Computed values

compound & case & functional & remark & quadrupole coupling C_Q of ¹¹⁵In [MHz] & field-gradient asymmetry η \\
\hline
amorphous InGaZnO$_4$ with a low mass density of 5.53 g cm⁻³ & In atom (bonded to 5 O; to 6 O without the defect; 2.64 Å from the defect) at an O vacancy holding one H (charge -1; as H on metal; the missing O was bonded to 2 In and 1 Ga; nearest metals Ga at 2.0 Å, In at 2.6 Å, In at 2.9 Å, Ga at 2.9 Å and Zn at 3.3 Å) & r2SCAN & such values missed their lab check, which had only other elements; a learned potential made the glass; metals trap two of the electrons, and in HSE06 such forms are almost never as stable as charge +1 & 227 & 0.59 \\